Relaxed structures from a DFT study of the reaction O-Hf(OtBu)3* + H2O → O-Hf(OH)(OtBu)2* + tBuOH (co-reactant's ligand exchange; following O-H* + Hf(OtBu)4 → O-Hf(OtBu)3* + tBuOH; the grafted Hf is bonded to two O of the surface) on hydroxylated monoclinic HfO2(-111), with 2.3 terminal OH and 2.3 bridging OH per nm²

They can include metastable forms and reference structures, such as a clean host or a free molecule. Learned potentials proposed many of the starting structures, and made any amorphous part.

A slab (C12H40Hf37O82), relaxed in r2SCAN+rVV10 with the first 45 atoms held:
171
Lattice="11.8704 0 0 -4.9449 11.0328 0 0 0 30" pbc="T T F"
H 5.751 0.775 6.004
H 0.148 4.439 6
H 6.411 8.122 6.001
O 6.536 0.742 6.556
O 0.933 4.409 6.553
O 7.196 8.091 6.554
H 7.313 2.317 6.789
H 1.708 5.995 6.787
H -3.897 9.674 6.787
O 7.827 3.063 7.194
O 2.221 6.74 7.193
O -3.384 10.418 7.194
O 10.59 0.437 7.717
O 4.985 4.115 7.717
O -0.62 7.793 7.717
O 4.18 0.523 7.891
O -1.425 4.201 7.891
O 4.84 7.878 7.891
O 1.743 1.992 8.309
Hf 9.5 2.307 8.263
O 8.008 5.67 8.308
Hf 3.895 5.984 8.263
O 2.403 9.348 8.307
Hf -1.71 9.662 8.263
Hf 6.26 0.164 8.485
O 8.253 0.694 8.528
Hf 3.756 2.563 8.468
Hf 0.655 3.841 8.484
O 2.648 4.372 8.528
Hf -1.849 6.241 8.467
Hf 6.92 7.519 8.484
O -2.957 8.05 8.527
Hf 4.416 9.918 8.467
Hf 0.508 0.409 8.787
Hf 6.774 4.087 8.787
Hf 1.168 7.764 8.787
O 5.817 2.115 9.188
O 0.213 5.793 9.187
O 6.478 9.47 9.187
O -0.555 2.245 9.378
O 5.71 5.923 9.378
O 0.105 9.6 9.378
O 8.502 3.201 9.729
O 2.897 6.879 9.728
O -2.708 10.556 9.728
O 3.701 2.77 10.429
O 4.365 10.136 10.428
O -1.891 6.474 10.452
O 6.615 0.16 10.782
O 1.016 3.853 10.802
O 7.293 7.499 10.82
O 0.204 0.293 10.941
O 6.474 3.986 10.947
O 0.857 7.656 10.954
Hf 5.504 1.971 11.274
Hf -0.125 5.671 11.322
Hf 6.148 9.336 11.304
Hf -0.269 2.285 11.52
O -1.395 4.092 11.544
O 4.219 0.408 11.584
Hf 5.988 5.973 11.587
O 4.88 7.769 11.553
Hf 0.388 9.649 11.586
O 9.638 1.692 11.7
Hf 8.507 3.505 11.749
O 4.008 5.365 11.683
Hf 2.909 7.204 11.724
O -1.574 9.008 11.73
Hf -2.681 10.83 11.748
Hf 8.381 0.123 11.98
Hf 2.76 3.802 11.977
Hf -2.828 7.434 12.038
O 1.777 1.775 12.317
O 2.414 9.188 12.319
O 8.027 5.479 12.38
O 7.23 1.954 12.511
O -3.968 9.292 12.521
O 1.636 5.661 12.555
O 4.545 2.965 12.82
O 5.19 10.315 12.851
O -1.083 6.542 12.955
O -0.222 2.691 13.53
O 5.974 6.248 13.62
O 0.362 9.957 13.623
O 3.263 7.273 13.82
O 8.816 3.533 13.884
O -2.359 10.863 13.942
O 8.052 0.018 14.076
O 2.382 3.672 14.058
O -3.162 7.343 14.174
Hf 1.494 1.685 14.421
Hf 7.704 5.369 14.504
Hf 2.121 9.083 14.451
Hf 2.085 5.711 14.702
Hf -3.694 9.309 14.712
O 0.223 0.125 14.797
Hf 7.626 1.945 14.792
Hf 4.513 3.194 14.758
O 0.89 7.488 14.826
O 6.218 8.728 14.799
O 5.636 1.387 14.861
Hf 5.137 10.595 14.868
Hf -1.251 3.474 15.014
O 6.536 3.763 15.014
Hf -1.073 6.843 14.992
O 0.153 5.095 15.136
O 4.097 5.127 15.172
Hf 4.873 7.155 15.16
Hf -0.598 10.904 15.196
O 9.706 1.645 15.365
O 3.235 1.719 15.496
O -1.572 8.921 15.519
O -2.346 5.249 15.551
O 3.882 9.076 15.568
O 0.402 2.557 16.095
O 1.168 10.008 16.102
O 6.641 6.366 16.164
O 2.995 6.737 16.441
H 1.707 10.722 16.518
H 0.935 3.184 16.592
H 7.146 7.09 16.566
O 7.498 1.27 16.731
H 2.547 7.517 16.791
O -3.851 9.104 16.758
H 6.62 9.936 17.108
O 5.73 10.402 17.116
H 8.358 1.242 17.161
H 4.155 2.647 17.435
H -0.102 4.586 17.44
O -1.069 7.173 17.363
H 5.096 9.749 17.436
O -1.182 10.796 17.403
H 5.649 1.67 17.629
Hf -2.103 8.964 17.59
H 1.21 5.751 17.714
H 1.989 1.673 17.865
C 4.704 1.967 18.087
C 0.316 5.296 18.145
H 9.482 5.017 18.157
C 3.84 0.773 18.475
C -0.728 6.336 18.511
C 2.419 1.229 18.763
H 6.444 8.296 18.864
H 4.943 2.527 18.994
H 0.604 4.753 19.048
C -1.992 5.624 18.973
H 1.793 0.392 19.064
H 0.744 7.757 19.194
H -2.75 6.347 19.261
O -2.899 8.843 19.373
H 0.538 10.769 19.412
H 7.174 6.817 19.489
H 2.411 1.971 19.566
C -0.132 7.237 19.592
C 4.482 0.085 19.677
H -1.784 4.978 19.83
C 6.831 7.815 19.764
H 6.933 10.521 19.903
H -0.855 7.967 19.955
H -1.065 10.273 20.016
H 0.188 6.641 20.449
C 7.958 8.663 20.354
H 4.571 0.784 20.51
H 6.014 7.709 20.481
C -4.472 10.026 20.758
H -3.679 10.666 21.148
H -2.892 7.005 21.319
H 6.642 9.904 21.537
C -3.296 7.984 21.576
H -2.486 8.598 21.975
H 7.826 7.851 22.359

A slab (C12H40Hf37O82), relaxed in r2SCAN+rVV10 with the first 45 atoms held:
171
Lattice="11.8704 0 0 -4.9449 11.0328 0 0 0 30" pbc="T T F"
H 5.751 0.775 6.004
H 0.148 4.439 6
H 6.411 8.122 6.001
O 6.536 0.742 6.556
O 0.933 4.409 6.553
O 7.196 8.091 6.554
H 7.313 2.317 6.789
H 1.708 5.995 6.787
H -3.897 9.674 6.787
O 7.827 3.063 7.194
O 2.221 6.74 7.193
O -3.384 10.418 7.194
O 10.59 0.437 7.717
O 4.985 4.115 7.717
O -0.62 7.793 7.717
O 4.18 0.523 7.891
O -1.425 4.201 7.891
O 4.84 7.878 7.891
O 1.743 1.992 8.309
Hf 9.5 2.307 8.263
O 8.008 5.67 8.308
Hf 3.895 5.984 8.263
O 2.403 9.348 8.307
Hf -1.71 9.662 8.263
Hf 6.26 0.164 8.485
O 8.253 0.694 8.528
Hf 3.756 2.563 8.468
Hf 0.655 3.841 8.484
O 2.648 4.372 8.528
Hf -1.849 6.241 8.467
Hf 6.92 7.519 8.484
O -2.957 8.05 8.527
Hf 4.416 9.918 8.467
Hf 0.508 0.409 8.787
Hf 6.774 4.087 8.787
Hf 1.168 7.764 8.787
O 5.817 2.115 9.188
O 0.213 5.793 9.187
O 6.478 9.47 9.187
O -0.555 2.245 9.378
O 5.71 5.923 9.378
O 0.105 9.6 9.378
O 8.502 3.201 9.729
O 2.897 6.879 9.728
O -2.708 10.556 9.728
O 3.705 2.774 10.425
O -1.884 6.486 10.448
O 4.367 10.153 10.429
O 6.623 0.162 10.788
O 1.018 3.85 10.802
O 7.295 7.51 10.813
O 0.202 0.297 10.943
O 6.47 3.985 10.951
O 0.859 7.659 10.955
Hf 5.512 1.968 11.269
Hf -0.123 5.67 11.32
Hf 6.147 9.34 11.3
Hf -0.275 2.291 11.539
O -1.395 4.092 11.517
O 4.874 7.768 11.52
O 4.22 0.403 11.555
Hf 5.991 5.981 11.583
Hf 0.391 9.656 11.588
O 9.639 1.691 11.717
Hf 8.509 3.511 11.742
O 4.018 5.353 11.705
Hf 2.912 7.198 11.722
O -1.562 9.016 11.749
Hf -2.681 10.839 11.749
Hf 8.38 0.125 12.003
Hf 2.756 3.793 11.972
Hf -2.825 7.446 12.027
O 1.766 1.777 12.324
O 2.417 9.184 12.318
O 8.033 5.493 12.355
O 7.234 1.96 12.517
O 1.64 5.657 12.55
O -3.964 9.302 12.518
O 4.507 2.882 12.82
O -1.084 6.536 12.944
O 5.172 10.287 12.856
O -0.217 2.73 13.554
O 5.996 6.323 13.599
O 0.4 10.026 13.638
O 3.283 7.275 13.817
O 8.863 3.564 13.86
O -2.329 10.881 13.945
O 8.028 0.018 14.119
O 2.393 3.673 14.06
O -3.143 7.363 14.16
Hf 1.496 1.695 14.431
Hf 2.157 9.075 14.438
Hf 7.73 5.394 14.468
Hf 4.515 3.203 14.739
O 6.488 3.819 14.723
Hf 2.081 5.706 14.7
Hf -3.673 9.32 14.714
O 0.238 0.121 14.758
Hf 7.678 2.03 14.776
O 0.895 7.487 14.763
O 6.248 8.715 14.838
Hf 5.15 10.583 14.867
Hf -1.06 6.845 14.974
O 5.71 1.422 15.092
Hf -1.27 3.461 15.069
O 9.734 1.567 15.245
O 0.159 5.095 15.154
O 4.109 5.126 15.176
Hf 4.889 7.152 15.154
Hf -0.576 10.919 15.208
O 3.249 1.716 15.517
O -2.332 5.277 15.531
O -1.548 8.939 15.519
O 3.887 9.063 15.586
O 0.399 2.529 16.114
O 1.145 9.89 16.125
O 6.644 6.303 16.162
O 2.959 6.718 16.436
H 7.156 7 16.6
O 7.97 2.672 16.684
H 0.919 3.116 16.669
H 2.497 7.489 16.785
O -3.811 9.156 16.762
H 1.639 10.387 16.78
H 7.317 3.284 17.037
H 6.663 9.959 17.093
O 5.775 10.428 17.102
H 4.713 2.411 17.367
O -1.065 7.166 17.368
H -0.187 4.539 17.459
H 5.149 9.794 17.47
O -1.077 10.768 17.458
Hf -2.069 8.968 17.59
H 1.156 5.67 17.723
H 2.382 1.907 17.822
H 6.016 1.32 17.859
H 9.406 5.047 18.148
C 5.069 1.765 18.167
C 0.251 5.244 18.159
C 4.019 0.725 18.531
C -0.764 6.314 18.517
C 2.67 1.394 18.738
H 6.483 8.347 18.818
H 1.904 0.657 18.975
H 5.262 2.392 19.04
C -2.053 5.641 18.967
H 0.522 4.697 19.065
H 0.756 7.673 19.223
H -2.787 6.388 19.261
O -2.876 8.874 19.367
H 2.719 2.117 19.557
H 7.14 6.892 19.571
C -0.149 7.193 19.606
H 0.496 10.52 19.591
H -1.869 4.984 19.821
C 6.821 7.918 19.762
H 7.011 10.628 19.761
C -0.455 11.023 19.784
H -0.846 7.955 19.956
H -1.19 10.287 20.11
C -3.912 8.767 20.334
H 0.13 6.587 20.47
H 5.978 7.888 20.456
H 4.641 0.701 20.598
C -4.437 10.164 20.654
H -3.633 10.797 21.034
H -2.947 7.129 21.378
H 6.652 10.11 21.415
C -3.335 8.125 21.593
H -2.519 8.736 21.985
H 7.77 8.037 22.367

A slab (C12H40Hf37O82), relaxed in r2SCAN+rVV10 with the first 45 atoms held:
171
Lattice="11.8704 0 0 -4.9449 11.0328 0 0 0 30" pbc="T T F"
H 5.751 0.775 6.004
H 0.148 4.439 6
H 6.411 8.122 6.001
O 6.536 0.742 6.556
O 0.933 4.409 6.553
O 7.196 8.091 6.554
H 7.313 2.317 6.789
H 1.708 5.995 6.787
H -3.897 9.674 6.787
O 7.827 3.063 7.194
O 2.221 6.74 7.193
O -3.384 10.418 7.194
O 10.59 0.437 7.717
O 4.985 4.115 7.717
O -0.62 7.793 7.717
O 4.18 0.523 7.891
O -1.425 4.201 7.891
O 4.84 7.878 7.891
O 1.743 1.992 8.309
Hf 9.5 2.307 8.263
O 8.008 5.67 8.308
Hf 3.895 5.984 8.263
O 2.403 9.348 8.307
Hf -1.71 9.662 8.263
Hf 6.26 0.164 8.485
O 8.253 0.694 8.528
Hf 3.756 2.563 8.468
Hf 0.655 3.841 8.484
O 2.648 4.372 8.528
Hf -1.849 6.241 8.467
Hf 6.92 7.519 8.484
O -2.957 8.05 8.527
Hf 4.416 9.918 8.467
Hf 0.508 0.409 8.787
Hf 6.774 4.087 8.787
Hf 1.168 7.764 8.787
O 5.817 2.116 9.188
O 0.213 5.793 9.187
O 6.478 9.47 9.187
O -0.556 2.245 9.378
O 5.71 5.923 9.378
O 0.104 9.6 9.378
O 8.502 3.201 9.728
O 2.897 6.879 9.728
O -2.708 10.556 9.728
O 3.702 2.774 10.428
O 4.366 10.138 10.425
O -1.891 6.475 10.452
O 6.616 0.161 10.782
O 1.015 3.855 10.8
O 7.294 7.497 10.82
O 0.204 0.294 10.942
O 6.475 3.988 10.947
O 0.856 7.655 10.955
Hf 5.503 1.972 11.275
Hf -0.125 5.671 11.323
Hf 6.149 9.335 11.303
Hf -0.27 2.287 11.519
O -1.397 4.092 11.538
O 4.879 7.768 11.547
O 4.218 0.408 11.577
Hf 5.988 5.976 11.591
Hf 0.389 9.65 11.585
O 9.641 1.692 11.707
Hf 8.505 3.506 11.748
O 4.01 5.365 11.684
Hf 2.91 7.204 11.726
O -1.573 9.007 11.731
Hf -2.681 10.828 11.746
Hf 8.381 0.123 11.978
Hf 2.761 3.806 11.976
Hf -2.827 7.433 12.039
O 1.781 1.778 12.309
O 2.415 9.187 12.317
O 8.024 5.48 12.384
O 7.23 1.957 12.51
O -3.967 9.289 12.518
O 1.635 5.66 12.556
O 4.544 2.966 12.821
O 5.182 10.3 12.847
O -1.085 6.537 12.959
O -0.209 2.715 13.528
O 5.976 6.266 13.625
O 0.366 9.96 13.619
O 3.265 7.268 13.82
O 8.819 3.534 13.883
O -2.343 10.87 13.936
O 8.054 0.023 14.073
O 2.384 3.674 14.059
O -3.162 7.351 14.177
Hf 1.503 1.688 14.403
Hf 2.122 9.08 14.45
Hf 7.7 5.377 14.507
O 0.225 0.135 14.703
Hf 2.088 5.712 14.707
Hf -3.684 9.319 14.71
Hf 7.627 1.947 14.793
Hf 4.512 3.198 14.761
O 0.89 7.484 14.821
O 6.226 8.745 14.844
O 5.636 1.393 14.857
Hf 5.128 10.583 14.864
Hf -1.257 3.483 15.003
O 6.538 3.765 15.01
Hf -1.072 6.847 14.997
O 0.157 5.087 15.151
O 4.098 5.13 15.178
Hf 4.87 7.165 15.179
Hf -0.59 10.908 15.194
O 9.708 1.651 15.373
O 3.232 1.721 15.5
O -2.348 5.253 15.549
O -1.562 8.924 15.515
O 3.884 9.077 15.549
O 0.364 2.497 16.121
O 1.171 10.006 16.095
O 6.641 6.361 16.168
O 2.997 6.745 16.441
H 1.711 10.719 16.515
H 0.897 3.108 16.64
H 7.135 7.077 16.595
O 7.487 1.26 16.724
H 2.564 7.526 16.806
O -3.827 9.184 16.755
H 11.225 0.593 17.026
H 6.675 10.121 17.095
O 5.889 10.736 17.059
H 8.334 1.185 17.171
H 4.169 2.662 17.436
H -0.108 4.591 17.435
O -1.076 7.177 17.359
O -1.156 10.809 17.406
H 5.667 1.688 17.622
Hf -2.09 8.986 17.591
H 1.199 5.754 17.731
H 2.021 1.683 17.866
C 4.725 1.984 18.085
H 9.467 5.015 18.138
C 0.301 5.297 18.151
C 3.866 0.787 18.478
C -0.747 6.337 18.508
C 2.446 1.242 18.768
H 6.401 8.434 18.855
H 4.967 2.544 18.991
C -2.017 5.626 18.956
H 1.822 0.404 19.075
H 0.58 4.752 19.055
H -2.781 6.35 19.229
H 0.722 7.754 19.209
H 7.129 6.911 19.39
O -2.896 8.874 19.367
H 0.57 10.792 19.414
H 2.437 1.987 19.567
C -0.158 7.234 19.597
C 4.512 0.101 19.678
C 6.802 7.899 19.719
H -1.822 4.986 19.819
H 6.962 10.584 19.944
H -0.884 7.963 19.957
H -1.03 10.285 20.016
C 7.949 8.696 20.34
H 5.996 7.765 20.443
H 4.595 0.801 20.512
H 0.153 6.635 20.455
C -4.442 10.061 20.781
H -3.63 10.674 21.177
H -2.956 6.982 21.267
C -3.328 7.968 21.545
H 6.676 9.939 21.563
H -2.499 8.545 21.959
H 7.788 7.842 22.324

A slab (C8H30Hf37O81), relaxed in r2SCAN+rVV10 with the first 45 atoms held:
156
Lattice="11.8704 0 0 -4.9449 11.0328 0 0 0 30" pbc="T T F"
H 5.751 0.775 6.004
H 0.148 4.439 6
H 6.411 8.122 6.001
O 6.536 0.742 6.556
O 0.933 4.409 6.553
O 7.196 8.091 6.554
H 7.313 2.317 6.789
H 1.708 5.995 6.787
H -3.897 9.674 6.787
O 7.827 3.063 7.194
O 2.221 6.74 7.193
O -3.384 10.418 7.194
O 10.59 0.437 7.717
O 4.985 4.115 7.717
O -0.62 7.793 7.717
O 4.18 0.523 7.891
O -1.425 4.201 7.891
O 4.84 7.878 7.891
O 1.743 1.992 8.309
Hf 9.5 2.307 8.263
O 8.008 5.67 8.308
Hf 3.895 5.984 8.263
O 2.403 9.348 8.307
Hf -1.71 9.662 8.263
Hf 6.26 0.164 8.485
O 8.253 0.694 8.528
Hf 3.756 2.563 8.468
Hf 0.655 3.841 8.484
O 2.648 4.372 8.528
Hf -1.849 6.241 8.467
Hf 6.92 7.519 8.484
O -2.957 8.05 8.527
Hf 4.416 9.918 8.467
Hf 0.508 0.409 8.787
Hf 6.774 4.087 8.787
Hf 1.168 7.764 8.787
O 5.817 2.115 9.188
O 0.213 5.793 9.187
O 6.478 9.47 9.187
O -0.555 2.245 9.378
O 5.71 5.923 9.378
O 0.105 9.6 9.378
O 8.502 3.201 9.729
O 2.897 6.879 9.728
O -2.708 10.556 9.728
O 3.696 2.772 10.43
O -1.895 6.468 10.447
O 4.37 10.136 10.425
O 6.608 0.162 10.774
O 1.018 3.846 10.804
O 7.297 7.498 10.817
O 0.207 0.294 10.941
O 6.473 3.991 10.946
O 0.857 7.655 10.955
Hf 5.495 1.976 11.274
Hf -0.121 5.665 11.31
Hf 6.164 9.326 11.288
Hf -0.27 2.286 11.528
O -1.39 4.084 11.547
O 4.885 7.773 11.548
O 4.213 0.41 11.586
Hf 5.986 5.973 11.597
Hf 0.386 9.649 11.585
O 9.638 1.689 11.696
O 4.01 5.366 11.688
Hf 2.912 7.205 11.728
O -1.575 9.009 11.74
Hf 8.507 3.506 11.752
Hf -2.687 10.829 11.758
Hf 8.362 0.135 11.954
Hf 2.758 3.804 11.986
Hf -2.83 7.435 12.039
O 1.77 1.773 12.339
O 2.424 9.192 12.308
O 8.024 5.475 12.389
O 7.225 1.959 12.495
O -3.976 9.294 12.535
O 1.639 5.658 12.555
O 4.543 2.975 12.819
O 5.203 10.332 12.828
O -1.087 6.519 12.919
O -0.234 2.667 13.555
O 5.976 6.269 13.628
O 0.387 9.98 13.608
O 3.287 7.285 13.822
O 8.825 3.505 13.891
O 8.059 0.032 14.047
O -2.383 10.868 13.961
O 2.38 3.675 14.068
O -3.151 7.345 14.167
Hf 2.133 9.09 14.446
Hf 1.491 1.685 14.452
Hf 7.704 5.374 14.514
Hf 2.089 5.717 14.713
O 5.637 1.398 14.838
Hf 7.624 1.944 14.798
Hf 4.514 3.205 14.759
O 0.9 7.488 14.752
O 6.223 8.752 14.827
Hf -3.685 9.297 14.775
Hf 5.148 10.585 14.78
O 0.224 0.118 14.915
Hf -1.058 6.839 14.942
Hf -1.252 3.46 15.046
O 6.537 3.769 15.01
O 0.171 5.086 15.196
O 4.101 5.139 15.183
Hf 4.875 7.167 15.188
Hf -0.593 10.912 15.183
O 9.706 1.612 15.415
O 3.245 1.73 15.495
O -2.341 5.236 15.537
O -1.493 8.922 15.45
O 3.911 9.124 15.559
O 0.404 2.574 16.141
O 1.178 10.013 16.089
O 6.658 6.385 16.16
O 2.979 6.761 16.431
H 1.707 10.731 16.514
H 0.921 3.258 16.577
H 7.164 7.118 16.556
O 7.431 1.308 16.741
H 2.525 7.513 16.829
O -3.744 8.897 16.778
O -0.989 7.09 17.141
H 8.273 1.272 17.203
O -1.191 10.766 17.357
Hf -1.983 8.866 17.528
H 5.441 1.831 17.578
H 3.801 2.568 17.604
H -1.098 6.321 17.704
C 4.518 1.957 18.15
H 1.854 1.23 18.366
C 3.911 0.611 18.527
H 0.881 10.78 19.014
C 2.523 0.812 19.122
H 4.778 2.486 19.07
H 8.639 5.876 19.191
H 6.956 7.74 19.318
O -2.363 8.367 19.363
H -2.842 10.901 19.482
C -0.091 10.927 19.49
H -0.496 9.958 19.796
H 2.569 1.5 19.969
H -1.756 5.938 20.188
C 9.047 6.171 20.162
C 7.346 8.01 20.301
H 4.998 0.49 20.393
C -3.039 7.666 20.388
H 7.201 9.083 20.443
H 8.55 5.579 20.933
H 6.774 7.478 21.064
C -2.454 8.102 21.728
H -1.387 7.873 21.765
H -2.581 9.178 21.858
H -2.95 7.592 22.557

A slab (C8H30Hf37O81), relaxed in r2SCAN+rVV10 with the first 45 atoms held:
156
Lattice="11.8704 0 0 -4.9449 11.0328 0 0 0 30" pbc="T T F"
H 5.751 0.775 6.004
H 0.148 4.439 6
H 6.411 8.122 6.001
O 6.536 0.742 6.556
O 0.933 4.409 6.553
O 7.196 8.091 6.554
H 7.313 2.317 6.789
H 1.708 5.995 6.787
H -3.897 9.674 6.787
O 7.827 3.063 7.194
O 2.221 6.74 7.193
O -3.384 10.418 7.194
O 10.59 0.437 7.717
O 4.985 4.115 7.717
O -0.62 7.793 7.717
O 4.18 0.523 7.891
O -1.425 4.201 7.891
O 4.84 7.878 7.891
O 1.743 1.992 8.309
Hf 9.5 2.307 8.263
O 8.008 5.67 8.308
Hf 3.895 5.984 8.263
O 2.403 9.348 8.307
Hf -1.71 9.662 8.263
Hf 6.26 0.164 8.485
O 8.253 0.694 8.528
Hf 3.756 2.563 8.468
Hf 0.655 3.841 8.484
O 2.648 4.372 8.528
Hf -1.849 6.241 8.467
Hf 6.92 7.519 8.484
O -2.957 8.05 8.527
Hf 4.416 9.918 8.467
Hf 0.508 0.409 8.787
Hf 6.774 4.087 8.787
Hf 1.168 7.764 8.787
O 5.817 2.115 9.188
O 0.213 5.793 9.187
O 6.478 9.47 9.187
O -0.555 2.245 9.378
O 5.71 5.923 9.378
O 0.105 9.6 9.378
O 8.502 3.201 9.729
O 2.897 6.879 9.728
O -2.708 10.556 9.728
O 3.696 2.772 10.43
O -1.895 6.469 10.446
O 4.371 10.137 10.425
O 6.608 0.162 10.774
O 1.018 3.845 10.803
O 7.297 7.498 10.816
O 0.206 0.293 10.941
O 6.473 3.991 10.946
O 0.858 7.655 10.955
Hf 5.495 1.976 11.274
Hf -0.121 5.665 11.31
Hf 6.164 9.326 11.288
Hf -0.269 2.285 11.528
O -1.39 4.084 11.546
O 4.884 7.773 11.547
O 4.213 0.409 11.587
Hf 5.986 5.973 11.597
Hf 0.386 9.649 11.585
O 9.638 1.689 11.697
O 4.01 5.366 11.688
Hf 2.912 7.204 11.728
O -1.575 9.008 11.74
Hf 8.507 3.506 11.752
Hf -2.687 10.828 11.758
Hf 8.362 0.135 11.954
Hf 2.758 3.803 11.986
Hf -2.83 7.435 12.039
O 1.77 1.772 12.339
O 2.425 9.192 12.308
O 8.025 5.475 12.389
O 7.225 1.959 12.495
O -3.976 9.294 12.535
O 1.64 5.658 12.555
O 4.542 2.974 12.82
O 5.202 10.332 12.828
O -1.088 6.518 12.918
O -0.233 2.668 13.555
O 5.977 6.27 13.627
O 0.387 9.98 13.608
O 3.288 7.285 13.821
O 8.826 3.506 13.891
O 8.059 0.032 14.048
O -2.383 10.867 13.962
O 2.38 3.675 14.068
O -3.15 7.345 14.167
Hf 2.134 9.09 14.445
Hf 1.492 1.684 14.453
Hf 7.705 5.374 14.513
Hf 2.089 5.717 14.712
O 0.9 7.488 14.746
O 5.637 1.397 14.839
Hf 7.624 1.944 14.799
Hf 4.514 3.205 14.759
O 6.224 8.752 14.828
Hf -3.685 9.296 14.779
Hf 5.148 10.585 14.78
O 0.224 0.118 14.915
Hf -1.057 6.84 14.941
Hf -1.251 3.46 15.046
O 6.537 3.768 15.007
O 0.171 5.087 15.197
O 4.101 5.139 15.183
Hf 4.876 7.167 15.187
Hf -0.593 10.912 15.184
O 9.707 1.612 15.415
O 3.245 1.729 15.496
O -2.341 5.237 15.539
O -1.494 8.922 15.453
O 3.911 9.123 15.559
O 0.404 2.573 16.141
O 1.179 10.011 16.089
O 6.655 6.38 16.158
O 2.974 6.76 16.429
H 1.707 10.727 16.516
H 0.924 3.256 16.578
H 7.16 7.103 16.573
O 7.433 1.313 16.742
H 2.519 7.51 16.828
O -3.741 8.9 16.782
O -0.974 7.096 17.136
H 8.276 1.277 17.202
O -1.186 10.765 17.36
Hf -1.979 8.866 17.532
H 5.435 1.84 17.577
H 3.79 2.567 17.612
H -1.053 6.327 17.704
C 4.514 1.959 18.154
H 1.858 1.226 18.384
C 3.917 0.608 18.53
H 8.127 6.146 18.986
H 0.897 10.794 19.009
C 2.53 0.798 19.132
H 4.774 2.487 19.074
H 7.039 7.496 19.331
O -2.339 8.354 19.367
H -2.831 10.882 19.481
C -0.076 10.928 19.486
C 7.762 6.809 19.775
H -0.47 9.952 19.784
H 2.577 1.474 19.989
H -1.535 5.967 20.203
H 5.007 0.485 20.394
C -2.951 7.592 20.391
H 7.253 6.201 20.525
C -1.905 6.646 20.975
H 7.676 9.237 21.029
H -1.06 7.214 21.368
C -3.459 8.555 21.459
H -2.327 6.044 21.781
H -2.632 9.144 21.86
H 7.941 8.013 22.282
